1. La4P3Se [I4/mmm, tetragonal], lattice fixed to that of Y4P3Se: PBEsol electron-phonon resistivity at 300 K 22.0 micro-ohm cm
2. CaNi2Al [R-3m]: r2SCAN electron-phonon resistivity at 300 K 12.0 micro-ohm cm
3. Cu3Ni [P6_3/mmc, hexagonal]: r2SCAN electron-phonon resistivity at 300 K 3.5 micro-ohm cm [experiment: Cu0.75Ni0.25 (alloy, Fm-3m): resistivity = 30.6 μΩ cm (polycrystal, 293 K, annealed, nominal composition)]
4. Pt2Ge [I4/mmm, tetragonal], lattice fixed to that of Pt2Si: r2SCAN electron-phonon resistivity at 300 K 4.9 micro-ohm cm
5. ScHf3Zr2 [P-62m, hexagonal]: PBEsol electron-phonon resistivity at 300 K 39.4 micro-ohm cm
6. SrPd2Au4 [I4/mmm]: r2SCAN electron-phonon resistivity at 300 K 14.5 micro-ohm cm
7. HfTa2W3 [Amm2]: r2SCAN electron-phonon resistivity at 300 K 15.5 micro-ohm cm
8. TaHf2AlB8 [P6/mmm, hexagonal]: PBEsol electron-phonon resistivity at 300 K 13.1 micro-ohm cm